According to HISS, trigonal PbGe$_8$Si$_3$ [P3m1] (sheared by +1.5% between the [1-100] and [11-20] axes) has a calculated smallest direct gap of 0.151 eV.
According to HSE06+D3(BJ), monoclinic TlAlSSe [Pm] has a calculated smallest direct gap of 0.922 eV and a hole mass (harmonic mean over directions) of 0.305 m_e.
At the optPBE-vdW level, AlB2N3 [I-4m2] (at 12 GPa) shows a calculated smallest direct gap of 3.811 eV.
According to HSE06, CdIn2GeO6 [R-3] (on the lattice of CdIn2SiO6) has a calculated smallest direct gap of 2.924 eV.